When an ordered monolayer of the alkyne C8H6 (R-C≡CH → RCC* + ½ H2, R = phenyl) on pristine Al(111) (4.84 molecules per nm², 2 per cell) is calculated with BEEF-vdW on rev-vdW-DF2 geometries (remark: this kind of calculation missed its lab check; such changes were mostly too negative; a thicker slab binds a little more weakly), the WF shift vs. uncoated substrate is -0.99 eV.

When an ordered monolayer of the thiol C11H22S (R-SH → RS* + ½ H2, R = undec-10-enyl) on pristine Ni(111) (4.81 molecules per nm², 1 per cell) is calculated with BEEF-vdW on rev-vdW-DF2 geometries (remark: this kind of calculation missed its lab check; such changes were mostly too negative), the WF shift vs. uncoated substrate is -1.58 eV.

When an ordered monolayer of the phosphonic acid C6H7O3P (R-PO(OH)2 → RPO3H* + H*, R = phenyl, H* on a surface anion) on unpassivated (010) face of β-Ga₂O₃ (4.37 molecules per nm², 3 per cell) is calculated with r2SCAN+rVV10 on rev-vdW-DF2 geometries (remark: this kind of calculation missed its lab check; such changes were mostly too negative; protons moved, so the layer isn't quite the equation's product), the coating-induced work function change Δφ from the vacuum level shift under flat-band conditions is -1.31 eV.

When an ordered monolayer of the alkene C6H12 (Ge-H* + R-CH=CH2 → Ge-CH2CH2R*, R = butyl) on H/Ge(111) (1 ML, on-top sites) (4.81 molecules per nm², 2 per cell) is calculated with optB88-vdW on rev-vdW-DF2 geometries (remark: this kind of calculation missed its lab check; such changes were mostly too negative), the coating-induced work function change Δφ from the vacuum level shift under flat-band conditions is -0.88 eV.